Calculated properties

crystal, symmetry, case, method, remark, result
NaCl-type hafnium carbide, -, "substitutional F on the C site (F_C), 1 in 16", r²SCAN, -, a-axis length 4.649 angstrom; average distance from the dopant site to its 6 nearest neighbors 2.454 angstrom; relative variation of the volume per atom 0.533 %
rhombohedral Ca3Au4Sn, R-3m, "substitutional Cu on the Au site (Cu_Au) (14-fold site), 1 in 16", r²SCAN, -, a-axis length 5.006 angstrom; c-axis lattice parameter 24.99 angstrom; average distance from the dopant site to its 14 nearest neighbors 3.340 angstrom; relative variation of the volume per atom 0.065 %
LiCaGaF6, P312, -, HSE06, -, a-axis length 5.096 angstrom; c-axis lattice parameter 4.912 angstrom
tetragonal MgAu14Cu, P4/mmm, -, r²SCAN, -, a-axis length 5.755 angstrom; c-axis lattice parameter 8.274 angstrom
hexagonal Rb6HgS4, P63mc, "substitutional N on the S site (N_S) (8-fold site), 1 in 16", r²SCAN, -, a-axis length 10.31 angstrom; c-axis lattice parameter 8.031 angstrom; average distance from the dopant site to its nearest neighbor 2.208 angstrom; relative variation of the volume per atom -1.459 %
CoPtNi3Al3, P4mm, -, r²SCAN, -, a-axis length 2.832 angstrom; c-axis lattice parameter 11.83 angstrom; theoretical density 8.942 g/cc; ⟨dNN⟩ 2.450 angstrom; shortest interatomic contact 2.405 angstrom
kesterite-type Ag2ZnGeSe4, -, "substitutional B on the Ge site (B_Ge), 1 in 5", r²SCAN, -, a-axis length 5.957 angstrom; c-axis lattice parameter 10.88 angstrom; average distance from the dopant site to its 4 nearest neighbors 2.083 angstrom; relative variation of the volume per atom -2.792 %
triclinic In2Ga5Sb7, P1, "substitutional Mg on the In site (Mg_In), 1 in 4", GGA-PBEsol, -, a-axis length 6.228 angstrom; unit-cell edge length b 7.629 angstrom; c-axis lattice parameter 9.770 angstrom; average distance from the dopant site to its 4 nearest neighbors 2.768 angstrom; relative variation of the volume per atom -0.882 %
roquesite (copper indium sulfide), -, "substitutional Zr on the In site (Zr_In), 1 in 8", r²SCAN, -, a-axis length 5.507 angstrom; c-axis lattice parameter 11.22 angstrom; average distance from the dopant site to its 4 nearest neighbors 2.482 angstrom; relative variation of the volume per atom 0.288 %
trigonal MnTi3C2As2, P3m1, -, r²SCAN, -, a-axis length 3.197 angstrom; c-axis lattice parameter 11.55 angstrom
trigonal RbNaIrF6, P312, -, r²SCAN, -, a-axis length 5.687 angstrom; c-axis lattice parameter 5.923 angstrom
Y3MnAlPS6, P1, middle pair, r²SCAN, not the ground state, a-axis length 6.208 angstrom; unit-cell edge length b 9.673 angstrom; c-axis lattice parameter 9.607 angstrom; shortest P···P pair distance d_min 4.085 angstrom